Simulation summary

C7 Hf1 Nb2 Ta4 [No. 12], neutral vacancy on the tantalum sublattice (VTa) (site 2 of 2), 28-atom supercell, elemental reference states / r2SCAN+SOC (remark: doubtful: it includes the strain energy of another functional's geometry) / formation energy E_f: 4.42 eV